1. wurtzite GaN with Er on 25% of the cation sites, stress-free, one quasi-random Ga36Er12N48 cell: r2SCAN+rVV10 (remark: the same calculation in HSE06 missed its lab check; 4f levels left out) calculated band gap (counting any defect levels) 2.31 eV
2. gaseous SbMe3, name: trimethylantimony: binary-encounter-Bethe (BEB) theory on Hartree-Fock orbitals with an ωB97M-V threshold (remark: not checked against measurements) total electron-impact ionization cross section at 10 eV 0.489 Å², total electron-impact ionization cross section at 12 eV 1.26 Å², total electron-impact ionization cross section at 15 eV 2.67 Å², total electron-impact ionization cross section at 20 eV 5.93 Å², total electron-impact ionization cross section at 30 eV 10.3 Å², total electron-impact ionization cross section at 50 eV 13.4 Å²
3. pristine iridium (111) substrate, C atom (bonded to H and 2 C, and to Ir of the surface; C-C 1.43 to 1.48 Å, C-surface Ir 2.28 Å) of intact adsorbed CpH, surface concentration Γ = 0.98 nm⁻²: RPBE ΔSCF on r2SCAN+rVV10 geometries (remark: not checked against measurements) core-level C 1s binding-energy shift (relative to C bonded to H and 2 C in gaseous CpH, 1.35 and 1.46 Å from its heavy neighbours, after adding the adsorbate-free surface's work function) -0.73 eV
4. substitutional Rh on the Ta site in amorphous Ta75Si25, averaged over the different sites: r²SCAN (remark: not checked against measurements; a learned potential made the glass; sites were chosen for an easy hop of the host's atom) attractive interaction energy with a neighbouring Ta vacancy (negative if repulsive) 0.06 eV, energy barrier for hopping into an adjacent Ta vacancy 1.05 eV, ΔQ relative to Ta self-diffusion (ΔEm − Eb, vacancy mechanism, Eb > 0 for attraction) 0.50 eV
5. CdS in P63mc, inversion domain boundary of the type IDB* on (10-10), after sliding sideways from the ideal structure, under 2% compressive biaxial strain in the plane: r²SCAN expansion normal to the fault plane 0.099 Å
6. a 4-atom Ta cluster on Mo(110), lowest form found, unreacted with the surface: GGA-PBEsol (remark: the same calculation in r2SCAN+rVV10 missed its lab check) −E_form per atom of the adsorbed cluster, relative to isolated adatoms (positive = stable) 0.69 eV, energy cost of splitting off one atom as an isolated adatom 1.18 eV, formation energy per atom relative to the bulk metal 0.54 eV, cohesive energy per atom of the adsorbed cluster, including its bonding to the surface, vs. free atoms (positive = bound) 8.40 eV, fragmentation energy, N → 2 + 2 atoms, both fragments adsorbed 1.47 eV
7. Au4 cluster adsorbed on clean TiN(100), no chemical reaction with the support: GGA-PBEsol (remark: the same calculation in r2SCAN+rVV10 missed its lab check; a larger cell may hold a lower, longer shape) energy of the heaped or upright form less the flat-lying form 0.72 eV
8. reaction WOCl4(AsH3)(g) + e⁻ → WCl4(AsH3)(g) + O⁻(g): ωB97M-V//ωB97X-D3(BJ) (remark: not checked against measurements) 0 K thermochemical threshold energy 4.05 eV
9. bare GaAs(110), C atom (bonded to 3 H and C) of intact adsorbed EtOH, coverage 0.74 per nm²: HSE06 ΔSCF on r2SCAN+rVV10 geometries (remark: its lab check passed, but had no case like this) C 1s core ionization energy (relative to the vacuum level of the surface with no adsorbate, calibrated using one experimental peak) 290.43 eV
10. O vacancy filled by one H in amorphous In-Ga-Zn oxide, In:Ga:Zn atomic ratio 10:1:1: DD-PBE0 (remark: a learned potential made the glass; not checked against measurements; in r2SCAN it would probably ionise first at some sites) σ(Em,min) over sites, metal-bound H → OH, q = +1 0.30 eV, standard deviation over sites of the lowest single-hop migration barrier for H moving between metal atoms, charge state +1 0.49 eV
11. wurtzite ZnO with Na on 16.7% of the cation sites and Ga on 16.7% of the cation sites, stress-free, one quasi-random Zn32Na8Ga8O48 cell, single domain: HSE (remark: not checked against measurements) piezoelectric modulus e33 0.99 C/m2, piezoelectric modulus e31 -0.46 C/m2, piezoelectric modulus e15 -0.36 C/m2, e31,f -0.94 C/m2
12. the gas-phase reaction Hf(NMe2)4(NHMe2) → Hf(NMe2)4 + HNMe2: PBE0-D3(BJ) Hf-L bond length in the reactant (L = leaving ligand, bound through N) 2.528 Å, total Mayer-Wiberg bond order to the leaving ligand 0.23, relaxed force constant of the dissociating bond 53 N/m, Bader charge of the leaving ligand in the reactant 0.04 e, electronic dissociation energy with fragments kept at their geometries in the reactant 98 kJ mol⁻¹